Calculated properties

PBEsol predicts that Cs2Se2O5 (space group #1) has an εs of 6.
HSE06 predicts that CaPd2Ga3 (space group P6/mmm) has an average DOS within approximately ±0.2 eV of the Fermi level of 0.383 states/eV per atom, a G_VRH of 45.40 GPa, an aggregate Young's modulus Y (VRH) of 117.7 GPa, a C11 of 141.5 GPa, a C12 of 54.56 GPa and a C13 of 74.33 GPa.
r2SCAN predicts that FrNa2AsO4 (space group #121) has a CBM effective mass of 0.38 m_0.
PBEsol gives BeMg3S4 (space group #121) an E_f of -1.3 eV atom⁻¹.